1. Ba2 Ir1 Ni1 O6 (Fm-3m): DFT-PBEsol ρ_calc 8.182 g/cm3, mean NN distance 2.130 Å, unit-cell edge length a 7.961 Å, mean bond length between the Ba site and its 12 nearest neighbours 2.815 Å